DFT results

## GaSiO3 (P-31m, trigonal), sheared by +0.75% between the [0001] and [11-20] axes
DSH results
theoretical band gap: 7.00 eV

## CaYCd2 intermetallic (Fm-3m, cubic)
DFT (r2SCAN) results
theoretical band gap: 0.00 eV

## La2Y2PSbBi2 (P2/m)
r2SCAN+SOC results
theoretical band gap: 0.00 eV

## RhPt5 intermetallic (P2/m, monoclinic)
HISS results
theoretical band gap: 0.00 eV